Calculated properties

compound	case	functional	remark	result
adsorbed F atom on the bare (100) surface of nickel	coverage of 1.04 nm⁻²	vdW-DF2	-	minimum F-Ni distance between adsorbate F and surface Ni 1.98 Å
adsorbed HF on clean NiO(100)	non-dissociative adsorption, θ = 0.73 nm⁻²	r²SCAN+rVV10	no Hubbard U; at best metastable, as a reacted form is lower in r2SCAN+rVV10	minimum F-Ni distance between adsorbate F and surface Ni 2.12 Å; closest H···O hydrogen-bonding contact, adsorbate F-H as donor 1.30 Å; maximum change in F–H bond length upon adsorption 0.159 Å